Compound  Space group  Method  Result
TlGdZnSe$_3$  #63  r²SCAN+rVV10  electron effective mass for density of states calculations 2.3 m₀; CB effective density of states at 300 K 8.9e+19 per cm³; energy separation to the next conduction band of the same spin 0.00 eV; hole eff. mass 0.78 m₀; hole density-of-states effective mass 1.3 m₀; VB effective density of states at 300 K 3.5e+19 per cm³
Sr$_2$AuO$_2$F  #166  r²SCAN  electron effective mass for density of states calculations 2.9 m₀; CB effective density of states at 300 K 1.2e+20 per cm³; energy offset of the second conduction band from the first 1.92 eV; hole eff. mass 11 m₀; hole density-of-states effective mass 19 m₀; VB effective density of states at 300 K 2.1e+21 per cm³
RbCu$_2$SnCl$_8$  #2  r²SCAN+rVV10  electron effective mass for density of states calculations 9.6 m₀; CB effective density of states at 300 K 7.4e+20 per cm³; energy separation to the next conduction band of the same spin 1.43 eV; hole eff. mass 5.8 m₀; hole density-of-states effective mass 5.2 m₀; VB effective density of states at 300 K 3e+20 per cm³
Rb$_3$Zr$_2$P$_5$S$_{18}$  #9  r²SCAN+rVV10  electron effective mass for density of states calculations 5.4 m₀; CB effective density of states at 300 K 3.2e+20 per cm³; energy offset of the second conduction band from the first 0.00 eV; hole eff. mass 7.1 m₀; hole density-of-states effective mass 6.3 m₀; VB effective density of states at 300 K 3.9e+20 per cm³
Nb$_3$V(PO$_4$)$_6$  #1  r²SCAN+U  electron effective mass for density of states calculations 6.7 m₀; CB effective density of states at 300 K 4.4e+20 per cm³; energy separation to the next conduction band of the same spin 0.00 eV; energy separation to the opposite-spin conduction band minimum 0.03 eV; hole density-of-states effective mass 15 m₀; VB effective density of states at 300 K 1.5e+21 per cm³
Cs$_2$RbZrCl$_6$  #166  r²SCAN+rVV10  electron effective mass for density of states calculations 2.4 m₀; CB effective density of states at 300 K 9.6e+19 per cm³; energy separation to the next conduction band of the same spin 0.00 eV; energy separation to the opposite-spin conduction band minimum 0.37 eV; hole eff. mass 11 m₀; hole density-of-states effective mass 11 m₀
C$_6$H$_{22}$B$_{10}$Ge$_2$  #13  r²SCAN+rVV10  electron effective mass for density of states calculations 3.6 m₀; CB effective density of states at 300 K 1.7e+20 per cm³; energy offset of the second conduction band from the first 0.00 eV; hole eff. mass 5.3 m₀; hole density-of-states effective mass 4.7 m₀; VB effective density of states at 300 K 2.5e+20 per cm³
CuAuAl$_2$Se$_4$  #121  r²SCAN  electron effective mass for density of states calculations 0.13 m₀; CB effective density of states at 300 K 1.2e+18 per cm³; energy offset of the second conduction band from the first 1.45 eV; hole eff. mass 0.85 m₀; hole density-of-states effective mass 1.6 m₀; VB effective density of states at 300 K 4.9e+19 per cm³
Ba$_2$CdCl$_6$  #14  r²SCAN+rVV10  electron effective mass for density of states calculations 0.63 m₀; CB effective density of states at 300 K 1.3e+19 per cm³; energy offset of the second conduction band from the first 0.61 eV; hole eff. mass 6.5 m₀; hole density-of-states effective mass 10 m₀; VB effective density of states at 300 K 7.9e+20 per cm³
tetragonal Na2RuF6  No. 136  r²SCAN  electron effective mass for density of states calculations 30 m₀; CB effective density of states at 300 K 4.1e+21 per cm³; energy separation to the next conduction band of the same spin 0.00 eV; hole density-of-states effective mass 30 m₀; VB effective density of states at 300 K 4.2e+21 per cm³; splitting between the top valence band and the next same-spin band 0.00 eV
BiSF  #194  r²SCAN  electron effective mass for density of states calculations 0.62 m₀; CB effective density of states at 300 K 1.2e+19 per cm³; energy offset of the second conduction band from the first 0.00 eV; hole eff. mass 1.3 m₀; hole density-of-states effective mass 2.0 m₀; VB effective density of states at 300 K 7e+19 per cm³
K$_2$Dy$_2$PaS$_6$  #12  r²SCAN+rVV10  electron effective mass for density of states calculations 1.6 m₀; CB effective density of states at 300 K 5.3e+19 per cm³; energy separation to the next conduction band of the same spin 0.06 eV; energy separation to the opposite-spin conduction band minimum 0.11 eV; hole eff. mass 44 m₀; hole density-of-states effective mass 11 m₀